C20H18N2O2S2 (P-1) by r2SCAN+rVV10 → electron density of states mass 5.2 m_e, effective density of conduction states at 300 K 3e+20 per cm³, distance to the next conduction band 1.87 eV, hole mass 3.5 m_e, hole density of states mass 3.6 m_e, effective density of valence states at 300 K 1.7e+20 per cm³
orthorhombic Ba2SiS4 (Pnma, orthorhombic) by r2SCAN+rVV10 → electron density of states mass 1.6 m_e, effective density of conduction states at 300 K 5e+19 per cm³, distance to the next conduction band 0.00 eV, hole mass 1.4 m_e, hole density of states mass 4.2 m_e, effective density of valence states at 300 K 2.1e+20 per cm³
BaNdAgTe2Se (Cmcm) by r2SCAN+rVV10 → electron density of states mass 0.56 m_e, effective density of conduction states at 300 K 1e+19 per cm³, distance to the next conduction band 0.31 eV, hole mass 0.53 m_e, hole density of states mass 0.64 m_e, effective density of valence states at 300 K 1.3e+19 per cm³
triclinic C6H22Cl4N2Sn (P-1, triclinic) by r2SCAN+rVV10 → electron density of states mass 1.0 m_e, effective density of conduction states at 300 K 2.6e+19 per cm³, distance to the next conduction band 1.22 eV, hole mass 5.6 m_e, hole density of states mass 8.6 m_e, effective density of valence states at 300 K 6.3e+20 per cm³
trigonal cesium thallium cerium fluoride (CsTlCeF6) (P312, trigonal) by r²SCAN → electron density of states mass 45 m_e, effective density of conduction states at 300 K 7.5e+21 per cm³, distance to the next conduction band 0.25 eV, hole mass 30 m_e, hole density of states mass 22 m_e, effective density of valence states at 300 K 2.7e+21 per cm³
triclinic cesium potassium cobalt chloride (CsKCo2Cl8) (P-1, triclinic) by r2SCAN+U+rVV10 → electron density of states mass 13 m_e, effective density of conduction states at 300 K 1.2e+21 per cm³, distance to the next conduction band of its spin 0.00 eV, hole mass 7.9 m_e, hole density of states mass 8.6 m_e, effective density of valence states at 300 K 6.3e+20 per cm³
triclinic calcium iron aluminum oxide (Ca8Fe5Al3O20) (P1, triclinic) by r2SCAN+U → electron density of states mass 20 m_e, effective density of conduction states at 300 K 2.3e+21 per cm³, distance to the next conduction band of its spin 0.01 eV, hole mass 2.8 m_e, hole density of states mass 5.6 m_e, effective density of valence states at 300 K 3.3e+20 per cm³
triclinic chromium tantalum oxide (CrTa2O6) (P-1, triclinic) by r2SCAN+U → electron density of states mass 2.7 m_e, effective density of conduction states at 300 K 1.1e+20 per cm³, distance to the next conduction band of its spin 0.02 eV, distance to the conduction bottom of the other spin 0.01 eV, hole mass 2.6 m_e, hole density of states mass 5.1 m_e